Task: estimate the GGA-PBEsol result for the Sb impurity on the (111) surface of copper (Cu) (#225) (unreconstructed, with the A step (close-packed, with a square microfacet), on the vicinal (557) surface with terraces 12.4 Å wide, one Sb per 7.6 Å of step, with Sb in place of a top-layer Cu atom at the step's foot) (remark: converged only to about 0.04 eV).
Answer: work-function shift Δφ with respect to the clean surface 0.01 eV